DFT results

Calculations on titanium molybdenum niobium selenide (TiMo2NbSe8) (Pmm2, #25) with r2SCAN+rVV10 yield a density of states N(E) averaged over approximately EF ± 0.4 eV of 0.546 states/eV per atom.
With GGA-PBEsol, we obtain for O substituting for N in CaRuBN (P4/nmm) (1 in 8) a density of states N(E) averaged over approximately EF ± 0.4 eV of 0.486 states/eV per atom.
Calculations on the (001) surface of Fe5Co6Al (Immm) (11.9 Å film) with GGA-PBEsol yield a ⟨dNN⟩ of 2.391 Å, a film thickness t from the outermost nuclear positions of 10.00 Å and a minimum atomic pair distance r_min of 2.332 Å.
With HSE, we obtain for InGaP2 (Pmc21) an a of 3.992 Å, a lattice parameter b of 6.956 Å, a c of 6.587 Å, a density ρ of 4.476 g/cm³, a ⟨dNN⟩ of 2.411 Å and a minimum atomic pair distance r_min of 2.363 Å.
With r²SCAN, we obtain for a neutral vacancy on the C sublattice (VC) (site 3 of 4) in ZrSi2C3 (Pmm2, #25) (48-atom simulation cell) a mean outward displacement of first-shell atoms from the defect site of -0.137 Å and a greatest distance moved by any host atom of 0.377 Å.
With GGA-PBEsol, we obtain for the (100) surface of YIr3 intermetallic (C2/m, #12) (t_film = 12.9 Å) a surface energy σ of 2.24 J/m^2.
Calculations on RuPt (P-6m2) with GGA-PBEsol yield a mean atomic volume of 14.2 Å³ per atom.
With LDA, we obtain for the (001) surface of IrAg2Zn8 intermetallic (Immm, #71) (t_film = 11.3 Å) (remark: doubtful) a density of states N(E) averaged over approximately EF ± 0.2 eV of 0.328 states/eV per atom.
With LAK, we obtain for Ag on the Pt site (AgPt) in fluorite-type platinum dialuminide (Fm-3m, #225) (1 in every 8 substituted) a density of states N(E) averaged over approximately EF ± 0.4 eV of 0.362 states/eV per atom.
Calculations on a sheet of Pd2Se3 with HISS yield a VBM depth below vacuum of 6.02 eV.
Calculations on Ag4Cu intermetallic (P4/mmm, #123) with LDA (remark: doubtful: it includes the strain energy of another functional's geometry) yield a ΔEf of 0.07 eV/atom.
With r²SCAN, we obtain for the (100) surface of barium germanide (Ba3Ge4) (Immm, #71) (t_film = 8.5 Å) an electron work function of 2.69 eV.
With GGA-PBEsol, we obtain for the (10-10) surface of CaCuIn intermetallic (P-62m, #189) (t_film = 12.7 Å) a surface energy σ of 0.98 J/m^2.
Calculations on Sr2Ni4Mg3Zn3 intermetallic (Cmmm, #65) with GGA-PBEsol (remark: doubtful: the cell and its end members may not have kept one structure) yield an energy of mixing ΔE_mix (reference states: SrNi2Zn3 and SrNi2Mg3, both in space group P6/mmm) of 10.72 meV/atom.
Calculations on Bi on the Hg site (BiHg) in ordered Mg0.5Hg0.5O (R-3m, #166) (1 in every 13 substituted) with r²SCAN yield a total spin moment ms of the cell of 1 μB and a largest local magnetic moment (spin contribution) of 0.090 μB.
With LDA, we obtain for Cu on the Pt site (CuPt) (next to 2 Pt, 4 Si, 4 Ti and 2 Zr) in zirconium titanium platinum silicide (ZrTiPt2Si2) (Pmc21, #26) (1 in every 8 substituted) (remark: doubtful: it includes the strain energy of another functional's geometry) a ΔE_sub of 1.55 eV.